DFT results

InGaPAs (P3m1), neutral In-on-As antisite (next to 1 Ga and 3 In), 32-atom cell, from the pure elements; PET-OMat-S (machine-learned potential); defect formation energy: 1.93 eV
CsAgO (I4/mmm), neutral Cs-on-Ag antisite, 36-atom cell; PBE; mean outward shift of the defect site's first shell of neighbours: 0.530 Å; largest shift of a host atom: 0.531 Å
Cd2S2SeZn (P3m1); PBE0@PBE; computed band gap: 2.21 eV
Hf2S4Se2Zr (C2/m), neutral Zr self-interstitial, 27-atom supercell, elemental reference states; PET-OMAD-S+D3(BJ) (machine-learned potential); defect formation energy: -1.92 eV
Hf3Ge2 (P4/mbm), neutral Hf vacancy (6-fold site), 30-atom cell; PBE; density of states within about 0.4 eV of the Fermi level: 0.665 states/eV per atom
AgCl5Li4 (I4/mmm), Se on the Cl site (next to 1 Ag and 5 Li), 20% Se doping; PBE; lattice constant a: 3.490 Å; lattice constant c: 32.30 Å; mean distance from the doped site to its 6 nearest neighbours: 2.799 Å; change in volume per atom: 5.702 %
wurtzite cadmium sulfide(10-10) surface (P6_3mc), 10.7 Å thick film; r2SCAN+D4; electron affinity: 4.30 eV [experimental value: CdS (P63mc): electron affinity 4.5 eV (n-type)]
CoNiAlIn (I4/mmm); RPBE; density of states within about 0.4 eV of the Fermi level: 0.510 states/eV per atom; spin polarisation near the Fermi level: 1.87 %; largest spin moment on one atom: 0.664 μB
PtSi4TiZr2 (Pm); r2SCAN; lattice constant a: 5.246 Å; lattice constant b: 3.808 Å; lattice constant c: 6.498 Å
GeSb2Te4 (R3m), sheet, 1 layer; HSE06; computed band gap: 0.60 eV
Al2GaNP2 (P3m1); PBEsol; lattice constant a: 3.644 Å; lattice constant c: 8.969 Å
MoO9W2 (Cmmm); PBE (remark: doubtful: the cell and its end members may not have kept one structure); energy of mixing from WO3 and MoO3 in the P6/mmm structure: 0.971 meV/atom
Co3NiSi8 (Pm-3m), neutral vacancy on the Si sublattice, 24-atom simulation cell; LDA; mean outward shift of the defect site's first shell of neighbours: 0.009 Å; largest shift of a host atom: 0.017 Å
B1 indium nitride(110) surface, 8.3 Å thick film; LDA; work function: 4.88 eV
SbScTe3 (P2/m), atomically thin sheet, 1L nanosheet; PBE+D3(BJ); electron affinity: 4.76 eV
rhombohedral antimony telluride (R-3m), Mg on the Sb site, 7.14% Mg doping; r2SCAN+D3(BJ); lattice constant a: 4.257 Å; lattice constant c: 30.84 Å; mean distance from the doped site to its 6 nearest neighbours: 2.982 Å; change in volume per atom: -1.321 %